Computed values

Calculations on MgHfPd<sub>2</sub>Bi<sub>2</sub> (I-42d) with DFT-r2SCAN yield a bulk modulus of 96 GPa.
Calculations on Nb<sub>4</sub>AuSnC<sub>2</sub> (P-6m2) with DFT-r2SCAN yield a mean net atomic charge of Nb from Bader analysis of 1.38 e, a mean net atomic charge of Au from Bader analysis of -1.09 e, a mean net atomic charge of Sn from Bader analysis of -0.64 e and a mean net atomic charge of C from Bader analysis of -1.90 e.
With DFT-r2SCAN, we obtain for CaCoZn (Cm) a normalized volume derivative of the magnetic moment, (V/M)(dM/dV) of 0.59 and a bulk modulus (K) of 59.1 GPa.
Calculations on LiTl(BF<sub>4</sub>)<sub>2</sub> (R-3) with DFT-r2SCAN yield an enthalpy of formation of -3.0 eV atom⁻¹.
Calculations on C15H14ClN (Cc) with r2SCAN+rVV10 yield a volume per atom of 10 Å³/atom.
Calculations on La<sub>3</sub>IrAg (Pnma) with DFT-r2SCAN yield a shortest La–Ir bond length of 2.64 Å and a shortest La–Ag bond length of 3.30 Å.
Calculations on C<sub>10</sub>H<sub>14</sub>N<sub>2</sub>NiO<sub>6</sub> (P2<sub>1</sub>) with r2SCAN+rVV10 yield a m<sub>h</sub> at 3° to the (001) plane normal of 5.1 m_0, a hole effective mass along the b axis of 18 m_0 and a m<sub>h</sub>* (3° from a) of 29 m_0.
Calculations on Mg<sub>2</sub>SCl<sub>2</sub> (P-3m1) with r2SCAN+rVV10 yield an average volume of magnesium atoms by Bader partitioning of 5.5 Å³, an average volume of sulfur atoms by Bader partitioning of 28.9 Å³ and an average volume of chlorine atoms by Bader partitioning of 30.7 Å³.